{"formula": "thallium bismuth indium telluride (Tl3Bi2InTe6)", "sg": "C2/m", "xc": "r²SCAN+rVV10", "quadrupole coupling size (In) [MHz]": 19.4, "highest NQR line (In) [MHz]": 3.20}
{"formula": "Cr8O21", "sg": "P-1", "xc": "r²SCAN+U", "gap slope with pressure [meV/GPa]": -40.1, "calculated gap slope with log volume [eV]": 0.98, "calculated least direct gap slope with log volume [eV]": 1.13, "log moment slope with log volume": 0.05, "hydrostatic bulk modulus [GPa]": 24.4}